FeGa3Sc3Sn2 in P-62m, #189 / PET-OMat-S (machine-learned potential) / lowest zone-center optical phonon frequency (negative if imaginary): 92.06 cm⁻¹
InPO4 in I-4 / MACE-MPA-0 (machine-learned potential) / lowest zone-center optical phonon frequency (negative if imaginary): 102.2 cm⁻¹